First-principles data

1. the gas-phase dissociation Sn(O)H → SnO + H: CCSD(T)//ωB97X-D3(BJ) (remark: not checked against measurements) D_0 0.59 eV